We ran DFT (r2SCAN) on a neutral Ga-on-N antisite (site 1 of 2) in Hf5Ga2N3 (R-3m) (40-atom cell) and found that its average DOS within approximately ±0.4 eV of the Fermi level is 0.335 states/eV per atom.
When hexagonal Ba₂Pt₃Zn₆ (P6̄2m) is calculated with DFT (r2SCAN), the cell volume per atom is 21 Å³ per atom.
We ran DFT-PBEsol on a Rh-for-Co substitution (Rh_Co) in tetragonal VCoPtPd (I4̄m2) (substituted fraction x = 1/8) (remark: doubtful) and found that its average DOS within approximately ±0.4 eV of the Fermi level is 1.037 states/eV per atom, its spin polarisation in the vicinity of the Fermi level is -33.98 %, its net spin magnetisation per cell is 4.083 Bohr magnetons and its largest atomic spin magnetic moment is 1.131 Bohr magnetons.
We ran r²SCAN+SOC on tetragonal InAlS₂ (I4/mcm) and found that its average DOS within approximately ±0.4 eV of the Fermi level is 0.083 states/eV per atom.